DFT results

At the AM05 level, a neutral vacancy on the Si sublattice (V_Si) in Ge5Si in C2, no. 5 (48-atom cell, Si-rich growth conditions) (remark: doubtful: it includes the strain energy of another functional's geometry) shows an E_f of 1.80 eV.

At the OFR2 level, neutral antisite Ti on the Hf sublattice (Ti_Hf) in ordered Hf0.5Ti0.5Al2 in F-43m, no. 216 (48-atom cell, μi = μi(pure element)) (remark: doubtful: it includes the strain energy of another functional's geometry) shows an E_f of 0.40 eV.